Q: What does PBEsol give for Y5NiTe4 in I4/m?
A: The bulk modulus B_0 is 63 GPa.

Task: estimate the PBEsol result for Sc4Sb2GeP in P-3m1.
Answer: bulk modulus B_0 81 GPa

Task: estimate the r2SCAN+rVV10 result for Pd₂Te₃ in R3̄m, rhombohedral.
Answer: bulk modulus B_0 79 GPa

Task: estimate the HSE06 result for Co2NiAl4 in R-3m.
Answer: bulk modulus B_0 162 GPa

Task: estimate the HSE06 result for Rb₃K₂LiBi₂ in R3̄m, rhombohedral.
Answer: bulk modulus B_0 12 GPa

Q: What does PBEsol give for Rb₄HgP₂ in R3̄m, rhombohedral?
A: The bulk modulus B_0 is 16 GPa.

Task: estimate the MACE-MPA-0 (machine-learned potential) result for YCuCoGe₂ in I4̄m2, tetragonal.
Answer: bulk modulus B_0 109 GPa

Q: What does PET-MAD-S 1.6 (machine-learned potential) give for In₅GaAlN₇ in R3m, rhombohedral?
A: The bulk modulus B_0 is 202 GPa.

Q: What does HSE06 give for Y₄InS₃ in I4/mmm, tetragonal?
A: The bulk modulus B_0 is 79 GPa.

Q: What does PBEsol give for Ta₆V₂Pt in Immm, orthorhombic?
A: The bulk modulus B_0 is 221 GPa.

Q: What does SevenNet-l3i5 (machine-learned potential) give for HfZr₂Pt₄As₄ in Pm, monoclinic?
A: The bulk modulus B_0 is 115 GPa.

Q: What does PET-OMat-S (machine-learned potential) give for MgZrPdAg in F4̄3m, cubic (at the lattice parameters of MgZrPdZn)?
A: The bulk modulus B_0 is 126 GPa.

Task: estimate the r2SCAN result for Al3Mo2Cu in P4/mmm.
Answer: bulk modulus B_0 148 GPa

Task: estimate the PBEsol result for CoPdSi₄ in P4/mmm, tetragonal.
Answer: bulk modulus B_0 164 GPa

Task: estimate the PBEsol result for SrGeF₆ in R3̄m, rhombohedral.
Answer: bulk modulus B_0 63 GPa

Q: What does SevenNet-l3i5 (machine-learned potential) give for CsKO₂ in C2/c, monoclinic?
A: The bulk modulus B_0 is 24 GPa.

Q: What does MACE-MPA-0+D3(BJ) (machine-learned potential) give for LiLa₂AuO₂S₂ in P4̄m2, tetragonal?
A: The bulk modulus B_0 is 84 GPa.

Q: What does SevenNet-l3i5+D3(BJ) (machine-learned potential) give for NaMgYI₆ in P312, trigonal?
A: The bulk modulus B_0 is 21 GPa.

Task: estimate the r2SCAN result for YAlB₂O₆ in R3̄, rhombohedral.
Answer: bulk modulus B_0 183 GPa

Task: estimate the PBEsol result for Y₄SnAsS₂ in P2/m, monoclinic (at the lattice parameters of Y₄SnSbS₂).
Answer: bulk modulus B_0 65 GPa

Task: estimate the PET-OMat-S (machine-learned potential) result for BaTeWO₆ in P3, trigonal.
Answer: bulk modulus B_0 51 GPa

Task: estimate the PET-OMAD-S (machine-learned potential) result for Cs₂TlGaCl₆ in P4/mmm, tetragonal.
Answer: bulk modulus B_0 26 GPa

Task: estimate the MACE-MPA-0 (machine-learned potential) result for Ni₃Co₄Al in P4/mmm, tetragonal.
Answer: bulk modulus B_0 190 GPa

Q: What does MACE-MPA-0 (machine-learned potential) give for SmAuO₂ in R3̄m, rhombohedral?
A: The bulk modulus B_0 is 105 GPa.

Q: What does MACE-MPA-0 (machine-learned potential) give for Nb₃Cr₂Mo₄ in P3̄m1, trigonal?
A: The bulk modulus B_0 is 266 GPa.

Task: estimate the BEEF-vdW result for AlTe in Fm3̄m, cubic.
Answer: bulk modulus B_0 48 GPa

Q: What does PET-OMat-S (machine-learned potential) give for ZnTlGaSe2Te2 in C2 (on the lattice of ZnInGaSe2Te2)?
A: The bulk modulus B_0 is 29 GPa.

Q: What does r2SCAN give for Ni5RuAl6 in Cmmm?
A: The bulk modulus B_0 is 183 GPa.

Task: estimate the rVV10 result for Eu4PdCuZn2 in P-6m2.
Answer: bulk modulus B_0 27 GPa

Q: What does PBEsol give for RbLiCdSe2 in I-4m2?
A: The bulk modulus B_0 is 24 GPa.

Q: What does PET-MAD-S 1.6 (machine-learned potential) give for CaLiGa₃ in I4̄m2, tetragonal (at the lattice parameters of CaZnGa₃)?
A: The bulk modulus B_0 is 52 GPa.

Task: estimate the r2SCAN result for Ba₂CoZnN in P4/mmm, tetragonal.
Answer: bulk modulus B_0 57 GPa